orthorhombic SrPtNiGa₂ [#67] by DFT-r2SCAN → DOS near EF (about ±0.4 eV) 0.510 states/eV per atom
MgZn7O8 [I-4m2], Al substituting for Zn (site 2 of 2), 1 in 14 by GAM → power reflection coefficient at 589 nm 5.061 %, 589 nm refractive index 1.580, 589 nm extinction coefficient 0.025, 193 nm refractive index 1.956, 193 nm extinction coefficient 0.597
hexagonal Nb₂IrCo₃(101̄0) slab [#194], 8.2 Å film by DFT-r2SCAN → calculated energy gap 0.00 eV
hexagonal Y₂Ni₃Cu(101̄0) slab [#194], 13.2 Å film by DFT-PBEsol → DOS near EF (about ±0.2 eV) 0.679 states/eV per atom
tetragonal TaRhAl₂ [#123] by DFT-HSE06 (remark: doubtful: it includes the strain energy of another functional's geometry) → formation energy -0.82 eV atom⁻¹
monoclinic SrZnF₄ [#15], Ba on the Sr site, 1 in 4 by DFT-HSE06 → calculated largest eigenvalue gap in the neighborhood of the Fermi level 7.499 eV, calculated gap between the highest occupied and lowest unoccupied levels 7.499 eV
monoclinic CaBiO₂Cl [#11] by DFT (LDA) → calculated minimum direct band gap 3.787 eV
MgY2Sn9 [P4/mmm], Ti substituting for Y, 1 in 4 by SevenNet-l3i5 (machine-learned potential) → ΔE_sub 1.85 eV